Calculated properties

GaCrO3 in R3c, transition: Curie; r²SCAN+U+rVV10 fit to orders, mean field; mean-field Curie temperature by the fit to orders 81 K